Calculated properties

When the band of the O-H stretch of OH bonded to Hf (the 3rd highest in wavenumber of 3 such; one mode per cell) at the reacting site before the step Hf-O-H* + Zr(NMe2)4 → Hf-O-Zr(NMe2)3* + HNMe2 (earlier: HfCl4 binds at O-H and loses Cl as HCl, then H2O replaces the grafted group's Cl with OH, releasing HCl (three times)) on α-cristobalite SiO2(101) with 4.9 single silanols per nm² (1.6 nm² cell) is calculated with rev-vdW-DF2 (remark: not checked against measurements), the surface-normal component of the infrared intensity per cell is 19 km/mol.
When the band of the symmetric C-H stretch of CH3 bonded to Si (the lower in wavenumber of 2 such; one mode per cell) at the reacting site after the step SiMe3(NMe2) → SiMe3* + NMe2* on GaN(10$\bar{1}$0), clean surface (1.0 nm² cell) is calculated with PBEsol (remark: not checked against measurements; the product may have lower forms; rough, from few k-points), the total in-plane IR intensity per cell (both components added) is 27 km/mol.
We ran r2SCAN+rVV10 on the band of the wag of NH2 bonded to Hf and Si (mixed with the rock of NH2 bonded to Si; twist of NH2 bonded to Hf and Si; the higher in wavenumber of 2 such; one mode per cell) at the reacting site after the step N-HfCl(NH2)2* + NH3 → N-Hf(NH2)3* + HCl (earlier: HfCl4 binds at N-H and loses Cl as HCl, then NH3 replaces the grafted group's Cl with NH2, releasing HCl (twice)) on β-Si$_{3}$N$_{4}$(0001) surface terminated with 6.0 NH$_{2}$ and 6.0 NH per nm² (1.5 nm² cell) (remark: not checked against measurements; the product may have lower forms) and found that its surface-normal component of the infrared intensity per cell is 19 km/mol.
We ran r2SCAN+rVV10 on the band of the bend of OH bonded to Ga and Si (the higher in wavenumber of 2 such; one mode per cell) at the reacting site after the step O-SiH2(NHtBu)* + H2O → O-SiH2(OH)* + tBuNH2 (earlier: SiH2(NHtBu)2 binds at O-H and loses NHtBu as tBuNH2) on InGaZnO$_{4}$ (amorphous, surface OH: 6.9 nm⁻²) (1.2 nm² cell) (remark: not checked against measurements; one small patch, and a learned potential made the glass; the product may have lower forms) and found that its surface-normal component of the infrared intensity per cell is 26 km/mol.
We ran PBEsol on the band of the Al-O stretch of OH bonded to two Al (mixed with the bend of OH bonded to two Al; 3 modes per cell) at the reacting site after the step O-H* + O-MoF5* → (O)2MoF4* + HF (earlier: MoF6 binds at O-H and loses F as HF) on hydroxylated α-Al2O3(0001), with 15.3 bridging OH per nm² (1.4 nm² cell) (remark: not checked against measurements; the product may have lower forms; less sure, as it couples to atoms that were held; rough, from few k-points) and found that its total in-plane IR intensity per cell (both components added) is 330 km/mol.
When the band of the antisymmetric Ru-B stretch of B bonded to three Ru (mixed with the antisymmetric stretch of H bonded to B and Ru; the higher in wavenumber of 2 such; one mode per cell) at the reacting site after the step BH3 → BH2* + H* on Ru(0001) (clean) (1.0 nm² cell) is calculated with rev-vdW-DF2 (remark: not checked against measurements; the product may have lower forms), the surface-normal component of the infrared intensity per cell is 0.0 km/mol.
We ran PBEsol on the band of the umbrella of CH3 bonded to Si (3 modes per cell) at the reacting site after the step SiMe3Cl → SiMe3* + Cl* on bare monoclinic HfO2(-111) (1.3 nm² cell) (remark: not checked against measurements; the product may have lower forms) and found that its surface-normal component of the infrared intensity per cell is 23 km/mol.
We ran r2SCAN+rVV10 on the band of the umbrella of GeH3 bonded to Ge (one mode per cell) at the reacting site after the step Ge2H6(g) → Ge2H5* + H* (at the two atoms of one dimer (bare Si and bare Si)) on Si(001)-(2×1):H surface (termination intact outside the sites involved) (2.4 nm² cell) (remark: not checked against measurements; the product may have lower forms) and found that its surface-normal component of the infrared intensity per cell is 9.4 km/mol.
When the band of the antisymmetric deformation of CH3 bonded to Si (2 modes per cell) at the reacting site after the step SiH3CH3(g) → SiH2CH3* + H* (at the two atoms of one dimer (bare Ge and bare Ge)) on clean Ge(001)-2×1 (2.6 nm² cell) is calculated with r2SCAN+rVV10 (remark: not checked against measurements; the product may have lower forms), the surface-normal component of the infrared intensity per cell is 4.1 km/mol.
When the band of the bend of CH bonded to two C and Ir (mixed with the C-C stretch of CH bonded to two C and Ir; the 2nd highest in wavenumber of 6 such; one mode per cell) at the reacting site after the step RuCp2 → Ru(C5H5)* + C5H5* on Ir(111) covered by a quarter monolayer of fcc-hollow O in a (2×2) structure (1.0 nm² cell) is calculated with rev-vdW-DF2 (remark: not checked against measurements; the product may have lower forms), the surface-normal component of the infrared intensity per cell is 0.1 km/mol.
When the band of the umbrella of CH3 bonded to O (one mode per cell) at the reacting site before the step OMe* → H2C=O* + H* (earlier: OMe is adsorbed alone) on Mo(110) (clean) (1.1 nm² cell) is calculated with r2SCAN+rVV10 (remark: not checked against measurements), the surface-normal component of the infrared intensity per cell is 3.9 km/mol.
We ran PBEsol on the band of the symmetric Ti-O stretch of OH bonded to three Ti (mixed with the Ti-O stretch of O bonded to three Ti; the higher in wavenumber of 2 such; 3 modes per cell) on TiN(111), with a full layer of O in the places of the next N, and H on one O in three (0.9 nm² cell) (remark: not checked against measurements; an idealized termination) and found that its surface-normal component of the infrared intensity per cell is 0.0 km/mol.
When the band of the C-H stretch of CH bonded to two C (4 modes per cell) at the reacting site after the step aniline → NHPh* + H* (aniline dissociates at a bond to H) on Cu(111) (clean) (0.9 nm² cell) is calculated with rev-vdW-DF2 (remark: not checked against measurements; the product may have lower forms), the surface-normal component of the infrared intensity per cell is 2.3 km/mol.
When the band of the bend of OH bonded to Hf and two Zr (mixed with the bend of OH bonded to two Zr; the higher in wavenumber of 2 such; one mode per cell) at the reacting site after the step O-H* + HfCl4 → O-HfCl3* + HCl on hydroxylated (001) face of monoclinic-phase ZrO$_{2}$ with bridge-bonded OH at an areal density of 7.5 nm⁻² (1.1 nm² cell) is calculated with rev-vdW-DF2 (remark: not checked against measurements; the product may have lower forms), the surface-normal component of the infrared intensity per cell is 60 km/mol.